Computed values

With r²SCAN+rVV10, we obtain for orthorhombic Mg2PCl (Pna21) a computed band gap E_g of 2.5 eV.
With PBE, we obtain for rhombohedral HoCsTe2 (R-3m) a crystal density of 5.78 g/cm³ and an energy relative to the most stable decomposition products of -59 meV per atom.
With r²SCAN+rVV10, we obtain for orthorhombic IrLuS3 (Pnma) a net magnetization of 0.0 Bohr magnetons per atom.
Calculations on triclinic Pd2Na2O3 (P-1) (element: Pd) with PET-MAD, harmonic (on a structure that the potential relaxed and DFT didn't) yield a MLIP-predicted lowest ω_opt(Γ) (< 0 if imaginary) of 113 cm^-1, a highest Γ-point phonon frequency without LO-TO splitting (machine-learning potential) of 564 cm^-1, a MLIP-predicted frequency of the softest cell-doubling mode (negative for an unstable mode) of 57 cm^-1, a largest imaginary phonon frequency from a machine-learning potential (given as negative, 0 if none) of 0 cm^-1, a highest phonon wavenumber calculated with a machine-learning force field of 585 cm^-1 and a ⟨ω_ph⟩ (ML potential) of 306 cm^-1.
Calculations on orthorhombic MnCoF4 (Cmmm) with r²SCAN+U yield a crystal density of 4.22 g/cm³ and an energy relative to the most stable decomposition products of 2 meV per atom.
Calculations on D88 Zr5Si3 with r2SCAN yield a net magnetization of 0.0 Bohr magnetons per atom.
With r²SCANh, we obtain for tetragonal Hf3Ba2O8 (I-4m2) a net magnetization of 0.0 Bohr magnetons per atom.
With r2SCAN, we obtain for hexagonal AlMoB4 (P6/mmm) a ΔH_f of -0.2 eV atom⁻¹.
With r2SCAN, we obtain for tetragonal Sn3PbPd2 (P-4m2) a bulk modulus B_0 of 84 GPa.
Calculations on monoclinic Ir2LiO6 (C2/c) with r2SCAN yield a crystal density of 6.93 g/cm³, an E_coh of 4.54 eV atom⁻¹ and an electronic DOS g(E_F) of 0.31 per eV per atom.
With PBE, we obtain for tetragonal AlCoNaH5 (P4/nmm) a net magnetization of 0.0 Bohr magnetons per atom.
Calculations on monoclinic Ba2MnH6P4O16 (P21/c) with r²SCAN+U+rVV10 (remark: the magnetic order is undecided) yield a highest magnetic moment on any atom of 4.28 μ_B and a saturation magnetization of 0.18 T.
With r²SCAN+D4, we obtain for triclinic S2O3Cl4 (P1) a computed band gap E_g of 3.0 eV.
Calculations on monoclinic ReTiCa2O6 (P21/m) with r2SCAN yield a volume per atom of 11 Å^3/atom.
Calculations on TiCu4Be (P-6m2) with r2SCAN yield a crystal density of 7.24 g/cm³, an energy relative to the most stable decomposition products of 97 meV per atom, an E_coh of 4.04 eV atom⁻¹ and an electronic DOS g(E_F) of 0.59 per eV per atom.
With r2SCAN, we obtain for orthorhombic barium monoferrite (Cmc21) a crystal density of 4.83 g/cm³ and an E_coh of 5.43 eV atom⁻¹. Measurements on it find a density of 4.806 g/cm³ (orthorhombic, X-ray density, XRD Rietveld refinement).
With r²SCAN+rVV10, we obtain for rhombohedral Na5KO3 (R-3m) a rigidity modulus of 13 GPa and a Young's modulus of 32 GPa.
Calculations on tetragonal SnInPd4Gd2 (P4/mmm) with PBE yield a bulk modulus B_0 of 102 GPa.
Calculations on Cu2B2S3 (C2/m) (no spin) with PBE yield a crystal density of 3.76 g/cm³ and an E_coh of 4.37 eV atom⁻¹.
With r2SCAN, we obtain for trigonal Bi2AcLi2K (P-3m1) a ΔH_f of -0.9 eV atom⁻¹.
Calculations on hexagonal lanthanum sesquioxide (P-3m1) with r²SCAN+U yield a crystal density of 6.59 g/cm³. Experimentally, it has a density of 6.51 g/cm³ (hexagonal, X-ray).
Calculations on tetragonal GaZnHf2 (I4/mmm) with PBE yield a ΔH_f of -0.3 eV atom⁻¹.
With r2SCAN, we obtain for monoclinic SrSiP2O8 (C2/m) a ΔH_f of -2.8 eV atom⁻¹.
Calculations on CaNb4Fe8 (P6/mmm) with r2SCAN yield a ΔH_f of 0.1 eV atom⁻¹.
Calculations on Ag3PO4 (Ccc2) with HSE06 yield a computed band gap E_g of 1.9 eV.
With r2SCAN, we obtain for hexagonal CuUSi (P63/mmc) a crystal density of 9.57 g/cm³, an energy relative to the most stable decomposition products of 13 meV per atom, an E_coh of 5.02 eV atom⁻¹ and an electronic DOS g(E_F) of 1.02 per eV per atom.
Calculations on Sc2Pt (Pnma) with r2SCAN yield a ΔH_f of -1.0 eV atom⁻¹.
With r2SCAN, we obtain for hexagonal BiPb3Zr5 (P63/mcm) (NSP calculation) a volume per atom of 24 Å^3/atom.
Calculations on alpha-molybdenum(III) chloride with PBE+U+D3 yield an optical permittivity ε_opt of 3.68, a frequency of the lowest-lying optic mode at the zone centre of 98 cm^-1 and a highest phonon frequency at Γ with the non-analytical term correction of 332 cm^-1.
With the RPA on formation and cohesion (on PBEsol's orbitals), we obtain for orthorhombic NiTiSi (Pnma) (remark: from hcp Ti) an energy of formation from the elements within the RPA of -0.79 eV atom⁻¹.
Calculations on ErPt2Al (R-3m) with PBE yield a volume per atom of 18 Å^3/atom.
With r²SCAN+D4, we obtain for LiAlSi2O6 (I-42d) a net magnetization of 0.0 Bohr magnetons per atom.